Q: What does r2SCAN meta-GGA give for the point defect Va_Si⁰ in Zr₂Si [I4/mcm, No. 140] (Si-rich)?
A: The defect formation energy (no ionic relaxation) is 3.69 eV and the change in total magnetic moment is 0.0 μB.